DFT results

a shorted capacitor of wurtzite Al0.67Sc0.33N (0001) between Ti-ended TiN(111) electrodes, 8 cation planes thick, ordered alloy with zigzag chains of the rarer cation, rock-salt TiN strained to fit the film, abrupt single-domain model, with Al in place of all the outermost cations at its top interface, at the bottom electrode by LDA on r2SCAN+rVV10 geometries (remark: the same calculation in r2SCAN+rVV10 missed its lab check; the electrode is strained by up to 5.6%; includes any change in the interface's bonding) => electron barrier with polarization pointing away from the electrode minus that with it pointing toward the electrode -1.09 eV